Computed values

formula & space group & case & functional & remark & E − E(P21 ordering) [meV atom⁻¹] \\
\hline
monoclinic Ge1 N2 O1 Si1 & Cc, monoclinic & Cc-type order, 71% pairs of dissimilar atoms & HSE06+D3(BJ) & doubtful: it includes the strain energy of another functional's geometry & -1.825 \\